Calculated properties

When oxygen at an interstitial site in diamond (C) is calculated with HSE06 (remark: a further charge may be stable; a lower state may be missing; this method missed its lab check), the only stable charge state is 0.00 e. We ran HSE06 on a boron atom occupying an antimony lattice site in rhombohedral Sb2Te3 (remark: a further charge may be stable; this method missed its lab check) and found that its only stable charge state is 0.00 e. When a germanium atom occupying a tin lattice site in romarchite (SnO) is calculated with r2SCAN+rVV10 with HSE06 band edges (remark: this method missed its lab check), the only stable charge state is 0.00 e. When platinum at an interstitial site in GeSi3 [P-4m2] (chemically ordered alloy) is calculated with r2SCAN with HSE06 band edges (remark: a lower state may be missing; a further charge may be stable; this method missed its lab check), the only stable charge state is 0.00 e. When a lead atom occupying a germanium lattice site in rhombohedral GeTe is calculated with DD-RSH-CAM (remark: this method missed its lab check), the only stable charge state is 0.00 e. We ran r2SCAN with HSE06 band edges on Sc on Ga's site in CuAu-ordered GaAlAs2 [P-4m2] (an ordered alloy) and found that its only stable charge state is 0.00 e. When argon at an interstitial site in InAs is calculated with DD-RSH-CAM (remark: a lower state may be missing; this method missed its lab check), the only stable charge state is 0.00 e. We ran r2SCAN with HSE06 band edges on an yttrium atom occupying a lead lattice site in TiZrPb2O6 [R3m] (substitutional site 3a, coordination number 9 with O ligands, mean bond length at the site 2.77 Å) (remark: a further charge may be stable; this method missed its lab check) and found that its only stable charge state is 1 e. We ran r2SCAN+rVV10 with HSE06 band edges on a tungsten atom occupying a molybdenum lattice site in 2H-MoSe2 (remark: a further charge may be stable) and found that its only stable charge state is 0.00 e. We ran r2SCAN with HSE06 band edges on a lead atom occupying a germanium lattice site in zincblende GeSi and found that its only stable charge state is 0.00 e. When Sn on Si's site in beta-MoSi2 [P6222] is calculated with r2SCAN with HSE06 band edges (remark: this method missed its lab check), the only stable charge state is 0.00 e. We ran DD-RSH-CAM on a phosphorus atom occupying an arsenic lattice site in GaAs and found that its only stable charge state is 0.00 e.